First-principles data

crystal	symmetry	case	functional	remark	E$_{form}$ [eV]
Sn$_3$Si$_3$N$_8$	Pm	neutral interstitial xenon atom (Xe$_{i}$), 28 atoms per supercell, pure elements as reference	DFT-PBEsol	-	3.45
Si$_3$Ge$_3$N$_8$	R3	neutral germanium-site vacancy (VGe), 28 atoms per supercell, pure elements as reference	DFT-PBEsol	-	8.50
MgZn$_5$S$_3$Te$_3$	Pm	neutral zinc antisite on the tellurium site (ZnTe) (site 1 of 3), 24 atoms per supercell, pure elements as reference	PET-MAD-S 1.6 (machine-learned potential)	-	3.35
CoNiSi4	R-3m	neutral Si-on-Co antisite, 24-atom cell, from the pure elements	DFT-PBEsol	-	3.73
tantalum niobium nitride (Ta$_2$Nb$_3$N$_5$)	P$\bar{6}$m2	neutral niobium-site vacancy (VNb) (site 2 of 2), 40 atoms per supercell, pure elements as reference	PET-OMAD-S (machine-learned potential)	-	2.90
hafnium zirconium titanium oxide (HfZrTi$_2$O$_8$)	I$\bar{4}$	neutral oxygen-site vacancy (VO) (site 2 of 2), 24 atoms per supercell, pure elements as reference	DFT-PBE	-	5.48
scandium indium nitride (ScInN$_2$)	P3m1	neutral scandium-site vacancy (VSc), -2% biaxial (0001) strain, 36-atom supercell, elemental reference states	DFT-PBEsol	-	10.35
indium gallium arsenide (In$_4$Ga$_3$As$_7$)	Cm	neutral arsenic-site vacancy (VAs) (site 4 of 7), 42 atoms per supercell, pure elements as reference	DFT (LDA)	doubtful: it includes the strain energy of another functional's geometry	2.88
Sr-Pd compound SrPd$_5$	P6/mmm	neutral palladium-site vacancy (VPd) (6-fold site), 36-atom cell, Pd-rich growth conditions	vdW-DF-cx	doubtful: it includes the strain energy of another functional's geometry	0.81
MgCu$_2$ Laves phase	-	neutral magnesium-site vacancy (VMg), 24-atom cell, Mg-rich growth conditions	DFT-PBE	-	1.51
cobalt zinc oxide (CoZnO$_3$)	R$\bar{3}$	neutral oxygen self-interstitial (O$_{i}$), 40 atoms per supercell, pure elements as reference	DFT-PBE	-	2.00
TaWSSe$_3$	P3m1	neutral tantalum-site vacancy (VTa), 24 atoms per supercell, pure elements as reference	DFT-r2SCAN	doubtful: it includes the strain energy of another functional's geometry	4.49
Si$_9$Ge$_3$N$_{16}$	P1	neutral nitrogen-site vacancy (VN) (site 6 of 16), 28 atoms per supercell, pure elements as reference	revTPSS	doubtful: it includes the strain energy of another functional's geometry	3.89
zinc-blende SnGe	-	neutral interstitial fluorine atom (F$_{i}$), 32-atom cell, Sn-rich growth conditions	PET-MAD-S 1.6 (machine-learned potential)	-	-2.10
niobium tungsten silicide (NbW$_2$Si$_6$)	C2/m	neutral tungsten-site vacancy (VW), 27 atoms per supercell, pure elements as reference	DFT-PBE	-	3.49
beta-Ge$_3$N$_4$	P6$_3$/m	neutral interstitial oxygen atom (O$_{i}$), 28-atom cell, Ge-rich growth conditions	DFT-PBEsol	-	0.96
Y-Pd-Pb compound Y$_2$Pd$_2$Pb	P4/mbm	neutral lead-site vacancy (VPb), 30 atoms per supercell, pure elements as reference	MACE-MPA-0 (machine-learned potential)	-	1.97
Rh-Cu-Al compound RhCu$_5$Al$_6$	Pmmm	neutral aluminum antisite on the copper site (AlCu) (next to 8 Al, 5 Cu and 1 Rh), 24 atoms per supercell, pure elements as reference	PET-MAD-S 1.6 (machine-learned potential)	-	1.18
body-centered cubic Li	-	neutral lithium self-interstitial (Li$_{i}$), 54 atoms per supercell, pure elements as reference	SevenNet-l3i5 (machine-learned potential)	-	0.51
In4P3As	Amm2	neutral In vacancy (next to 1 As and 3 P), 32-atom cell, from the pure elements	PW91	doubtful: it includes the strain energy of another functional's geometry	3.27
niobium tungsten selenide (NbWSe$_4$)	P$\bar{6}$m2	neutral selenium-site vacancy (VSe) (next to 3 Nb), 24 atoms per supercell, pure elements as reference	rev-vdW-DF2	-	2.42
rhombohedral Mg2AsBr	R3m, rhombohedral	neutral Mg monovacancy (3-fold site), 28-atom cell, μ_i = μ_i(pure element)	DFT-PBEsol	-	3.11
LiCrSSe	R3m	neutral lithium self-interstitial (Li$_{i}$), 28 atoms per supercell, pure elements as reference	DFT-r2SCAN	doubtful: it includes the strain energy of another functional's geometry	-0.14
Ge$_3$C	P3m1	neutral germanium-site vacancy (VGe) (site 2 of 6), 32-atom cell, Ge-rich growth conditions	PBE+D3(BJ)	doubtful: it includes the strain energy of another functional's geometry	-1.01
palladium chromium oxide (PdCrO$_2$)	C2/m	neutral interstitial boron atom (B$_{i}$), 32 atoms per supercell, pure elements as reference	DFT-r2SCAN	doubtful: it includes the strain energy of another functional's geometry	2.66
TiMoC	P3m1	neutral Ti interstitial, 27-atom cell, from the pure elements	DFT-PBE	doubtful: it includes the strain energy of another functional's geometry	6.23
lead zirconium titanium oxide (Pb$_2$ZrTiO$_6$)	P4mm	neutral zirconium antisite on the lead site (ZrPb) (site 2 of 2), 30 atoms per supercell, pure elements as reference	MACE-MPA-0 (machine-learned potential)	-	-2.56
SnGeO$_4$	Cmmm	neutral tin-site vacancy (VSn), 24 atoms per supercell, pure elements as reference	DFT (LDA)	doubtful	11.81
zinc gallium aluminum oxide (Zn$_2$GaAl$_3$O$_8$)	R$\bar{3}$m	neutral gallium antisite on the zinc site (GaZn), 28 atoms per supercell, pure elements as reference	DFT-PBEsol	-	1.52
GaBAs$_2$	R3m	neutral arsenic antisite on the boron site (AsB), 28 atoms per supercell, pure elements as reference	DFT-r2SCAN	-	0.79
ZrGeTe$_4$	Cmc2$_1$	neutral germanium antisite on the zirconium site (GeZr), 36 atoms per supercell, pure elements as reference	MACE-MPA-0 (machine-learned potential)	-	3.27
Ge$_7$Si$_3$	R3m	neutral silicon-site vacancy (VSi) (site 3 of 3), 30-atom cell, Ge-rich growth conditions	DFT-PBEsol	doubtful: it includes the strain energy of another functional's geometry	2.75